Calculated properties

With r2SCAN, we obtain for Sr4Y3Sc5O16 (space group Pm) a mean Y–neighbor distance (6 nearest neighbors) of 2.264 Å and a mean Sc–neighbor distance (6 nearest neighbors) of 2.159 Å.